DFT results

Pd2Ag (I4/mmm)
functional: hybrid DFT (HSE06)
density of states within about 0.2 eV of the Fermi level: 0.372 states/eV per atom
mean Fermi velocity: 8.708 10⁵ m/s

Sr4Au3Sn (Pmm2)
functional: HLE17
density of states within about 0.2 eV of the Fermi level: 0.669 states/eV per atom

In2BSbAs2 (Imm2), uniaxial [100] strain of +1%
functional: DFT (LDA)
density of states within about 0.2 eV of the Fermi level: 0.119 states/eV per atom

Li2TaBiSe6 (R-3)
functional: DFT (PBEsol)
remark: doubtful
density of states within about 0.2 eV of the Fermi level: 0.703 states/eV per atom